## monoclinic Sr2CPNIBr in #6
r²SCAN results
avg. 1NN shell distance (Sr site): 3.151 Å